Calculations on V2AlB6 (space group P6/mmm) with r²SCAN yield a formation energy of -0.51 eV per atom. With r²SCAN+U, we obtain for ZrMoO4 (space group C2/m) a mean electron effective mass of 2.50 electron masses. With r²SCAN, we obtain for Mg14AgSn (space group P4/mmm) a volume of 21.9 Å³ per atom. Calculations on CaIn2S4 (space group Cmcm) with HSE yield a theoretical least direct gap of 1.88 eV and a theoretical band gap with spin-orbit coupling of 1.69 eV. As measured, CaIn2S4 (Fd-3m) has a band gap of 1.98 eV and an optical gap of 2.03 eV (powder, direct, hydrothermal microspheres, UV-Vis DRS Tauc plot).